Calculated properties

1. Sr3Au2Sn(110) surface (space group P4/mmm, no. 123), film 8.0 angstroms in thickness: r²SCAN (remark: doubtful) DOS within ~0.2 eV of E_F 0.435 states/eV per atom
2. M'-type dysprosium tantalate(010) surface, film 5.4 angstroms in thickness: GGA-PBEsol (remark: not the ground state) mean nearest-neighbor separation 1.939 Å, slab thickness between the outermost nuclei 4.512 Å, closest atom–atom distance 1.832 Å
3. Y2Cu3Al2 (space group C2/m, no. 12): GAM DOS within ~0.4 eV of E_F 0.613 states/eV per atom
4. Ag2Al6AsP3Te4 (space group Fmm2): HSE mean atomic volume 25.6 Å³ per atom
5. LaNbPO(100) surface (space group P4/nmm, no. 129), film 12.0 angstroms in thickness: GGA-PBEsol surface energy γ 1.51 J/m²
6. Ca2Cu2Ga(010) surface (space group C2/c, no. 15), film 11.1 angstroms in thickness: HSE DOS within ~0.2 eV of E_F 0.473 states/eV per atom
7. SrCaHgAs2(110) surface (space group Cmc21, no. 36), film 12.7 angstroms in thickness: r2SCAN+SOC (remark: doubtful: it includes the strain energy of another functional's geometry) surface energy γ 0.89 J/m²
8. Hf4CuP (space group P4/mcc), (101) surface, 6.0 Å film: HSE E_vac − E_F 3.60 eV
9. RhGaSe3, neutral Rh-site vacancy in a sheet, 20-atom simulation cell: HISS (remark: doubtful: the cell, or its vacuum, may be too small for this result) calculated max. energy gap near E_F 0.849 eV, calculated energy gap between occupied and unoccupied states 0.166 eV, total magnetization of the cell 1 μB, highest spin moment of any atom 0.213 μB
10. Sn2SiGe3 (space group P1), P substituting for Ge (site 3 of 6), 1 in 12: r²SCAN (remark: doubtful) substitution energy 0.15 eV
11. CaCo4As2, thin film exposing the (100) face, around 14 Å in thickness, indices relative to the ordered structure's axes, outermost As exchanged for Bi: GGA-PBEsol E_vac − E_F 3.91 eV
12. Rb2LiCrBr6 (space group P-3m1, no. 164), K replacing Rb, on 1 of 6 sublattice sites: HSE calculated max. energy gap near E_F 3.045 eV, calculated energy gap between occupied and unoccupied states 3.045 eV, total magnetization of the cell 9 μB, highest spin moment of any atom 3.029 μB